bare amorphous Al2O3, surface O atom (bonded to 2 Al, and to Si of the adsorbate; 0.1 Å above the adsorbate-free surface's top heavy atom) beside reacted SiH4 (split into SiH3 (on O) and H (on Al)), coverage 0.90 per nm²
functional: r²SCAN on r²SCAN+rVV10 geometries
remark: one small patch, and a learned potential made the glass; other products may be lower
ground-state Bader charge of O: -1.67 e
Q_Bader of O (final state, incl. core-hole charge): -0.96 e

amorphous SiO₂ with 4.1 OH groups/nm², surface O atom (bonded to Si, and to Si of the adsorbate; 0.4 Å below the adsorbate-free surface's top heavy atom) beside the adsorbed product of the step O-H* + Si2H6 → O-SiH3* + SiH4, coverage 0.69 per nm²
functional: r²SCAN on r²SCAN+rVV10 geometries
remark: one small patch, and a learned potential made the glass; the surface is metastable, as it has a lower form; the product may have lower forms
ground-state Bader charge of O: -1.63 e
Q_Bader of O (final state, incl. core-hole charge): -0.90 e

OH-terminated m-HfO₂(1̄11) (terminal OH: 2.3 nm⁻², bridging OH: 2.3 nm⁻²), O atom (in C2F3O2; bonded to C, and to Hf of the surface; one of 2 alike) of the adsorbed product of the step OH* + CF3COOH → O2CCF3* + H2O, coverage 0.76 per nm²
functional: r²SCAN on r²SCAN+rVV10 geometries
remark: the product may have lower forms
ground-state Bader charge of O: -1.24 e
Q_Bader of O (final state, incl. core-hole charge): -0.72 e
adsorbate Bader electron gain in the core-hole state (overstates charge transfer): 0.19

rutile (titanium(IV) oxide), H–H defect pair (Hᵢ–Hᵢ), charge +2
functional: r2SCAN
QTAIM charge of a single O atom 0.9 Å away from the defect centre: -1.32 e
QTAIM charge of a single Ti atom 1.8 Å away from the defect centre: 2.31 e
QTAIM charge of a single O atom 2.1 Å away from the defect centre: -1.31 e
QTAIM charge of a single Ti atom 2.2 Å away from the defect centre: 2.32 e
QTAIM charge of a single O atom 2.2 Å away from the defect centre: -1.19 e
QTAIM charge of a single O atom 2.3 Å away from the defect centre: -1.17 e

monoclinic zirconium(IV) oxide [P2₁/c], substitutional Sc on the Zr site (Sc_Zr), charge -1, atom: O with 2 Zr at 2.03 to 2.12 Å and 1 Sc at 2.07 Å, 2.1 Å from the defect
functional: r2SCAN
ground-state Bader charge of O: -1.30 e
defect-induced change in the Bader charge on oxygen: 0.00 e

bare RuAl(110), O atom (bonded to C, and to Al of the surface; accepting an H bond from O) of intact adsorbed acetylacetone (enol), coverage 1.00 per nm²
functional: r²SCAN on r²SCAN+rVV10 geometries
ground-state Bader charge of O: -1.33 e
Q_Bader of O (final state, incl. core-hole charge): -0.82 e
adsorbate Bader electron gain in the core-hole state (overstates charge transfer): 0.61

cassiterite (tin(IV) oxide), F–In defect pair (F_O–In_Sn), charge 0, atom: O with 2 Sn at 2.02 to 2.04 Å and 1 In at 2.14 Å, 2.1 Å from the defect
functional: r2SCAN
ground-state Bader charge of O: -1.28 e
defect-induced change in the Bader charge on oxygen: 0.01 e

hydroxylated hexagonal La₂O₃(0001) surface at a coverage of 10.0 OH nm⁻², surface O atom (bonded to 2 La, and to Hf of the adsorbate; 0.2 Å below the adsorbate-free surface's top heavy atom; one of 2 alike) beside the adsorbed product of the step O-H* + O-Hf(NEtMe)3* → (O)2Hf(NEtMe)2* + HNEtMe (earlier: Hf(NEtMe)4 binds at O-H and loses NEtMe as HNEtMe), coverage 0.83 per nm²
functional: r²SCAN on r²SCAN+rVV10 geometries
remark: one of several forms of this termination; the surface is metastable, as it has a lower form; the product may have lower forms
ground-state Bader charge of O: -1.31 e
range of initial-state O 1s core-level shifts among like atoms (max − min): 0.17 eV

bare a-InGaZnO₄ surface, O atom (bonded to C and Al, and to Zn of the surface) of intact adsorbed AlMe2(OiPr), coverage 0.86 per nm²
functional: r²SCAN on r²SCAN+rVV10 geometries
remark: one small patch, and a learned potential made the glass
ground-state Bader charge of O: -1.33 e
Q_Bader of O (final state, incl. core-hole charge): -0.79 e
adsorbate Bader electron gain in the core-hole state (overstates charge transfer): 0.20